Computed values

Task: estimate the PBEsol result for MnAl2Te4 (I-42m).
Answer: net moment 0.00 μB per atom

Task: estimate the PBE result for Ti3C2 (R3m) (+3% biaxial strain in the (0001) plane).
Answer: strain normal to the (0001) plane -1.547 %

Q: What does HSE06@PBE give for a 2D sheet of CdPSe3 (+2% biaxial strain in its plane)?
A: The electron affinity is 4.08 eV.

Q: What does PBE give for TaNb2C3 (Cmmm) (on the lattice of TaNb2N3)?
A: The density of states within about 0.4 eV of the Fermi level is 0.318 states/eV per atom.